Computed values

formula	symmetry	case	functional	result
CuRhZr$_4$	No. 65	-	DFT-LDA	N(E) within ~0.2 eV of E$_F$ 0.589 states/eV per atom
TiCu2	Cmcm	-	DFT-LDA	N(E) within ~0.2 eV of E$_F$ 0.569 states/eV per atom
Sc6AlGaN2	Fm-3m	-	GGA-PBEsol	N(E) within ~0.2 eV of E$_F$ 0.458 states/eV per atom
WP$_4$	No. 15	-	optB88-vdW	N(E) within ~0.2 eV of E$_F$ 0.115 states/eV per atom
InSr$_3$O	No. 221	-	HSE	N(E) within ~0.2 eV of E$_F$ 0.673 states/eV per atom
Pd$_2$CuMg	No. 123	lattice fixed to that of MgPtPd$_2$	MS1	N(E) within ~0.2 eV of E$_F$ 0.404 states/eV per atom; average electron speed at the Fermi level 6.565 10⁵ m/s
Mn3Ni2	Immm	-	GGA-PBEsol	N(E) within ~0.2 eV of E$_F$ 1.444 states/eV per atom; DOS spin polarization near E$_F$ 13.68 %; Hill shear modulus 94.74 GPa; Hill-averaged Young's modulus 252.9 GPa; highest spin magnetic moment among all atomic sites 0.421 Bohr magnetons; ν (Hill average) 0.335
CoSc$_4$	No. 87	(100) plane strained biaxially by +1%	HSE	N(E) within ~0.2 eV of E$_F$ 0.766 states/eV per atom; E$_{strained}$ − E$_{unstrained}$ 0.388 meV/atom; average in-plane stress (tensile positive) 0.643 GPa
Al$_2$ScSr	No. 38	-	GGA-PBEsol	N(E) within ~0.2 eV of E$_F$ 0.673 states/eV per atom; average electron speed at the Fermi level 3.028 10⁵ m/s; Hill shear modulus 29.70 GPa; Hill-averaged Young's modulus 72.22 GPa; unscreened plasma energy averaged over polarisation directions 2.781 eV; orientation-averaged ρλ product 26.39 10⁻¹⁶ Ω m²
PtPd	Pmmn	-	r²SCAN	N(E) within ~0.2 eV of E$_F$ 1.879 states/eV per atom; average electron speed at the Fermi level 2.709 10⁵ m/s; Hill shear modulus 52.82 GPa; Hill-averaged Young's modulus 147.2 GPa; ν (Hill average) 0.393; polycrystalline longitudinal sound velocity 4.255 km/s
In$_2$Te	No. 63	(100) plane strained biaxially by +2%	optB88-vdW	N(E) within ~0.2 eV of E$_F$ 0.401 states/eV per atom
In$_2$Sc$_2$S	No. 166	uniaxial strain ε = -0.5% along [11$\bar{2}$0]	HSE	N(E) within ~0.2 eV of E$_F$ 0.489 states/eV per atom; E$_{strained}$ − E$_{unstrained}$ 0.165 meV/atom; applied uniaxial stress (σ > 0 for tension) -0.426 GPa